First-principles data

PBEsol predicts that Al3Ir2RuSc3 (P-62m, #189) (-2.4% uniaxial strain along [0001]) has a near-Fermi-level density of states (DOS, window half-width ≈ 0.2 eV) of 0.779 states/eV per atom, a strain energy E_s of 3.517 meV/atom and a longitudinal stress in uniaxial tension (+) or compression (−) of -3.026 GPa.

BLYP predicts that TiTaNiCu2 (P4/nmm) (remark: doubtful) has a near-Fermi-level density of states (DOS, window half-width ≈ 0.2 eV) of 0.667 states/eV per atom.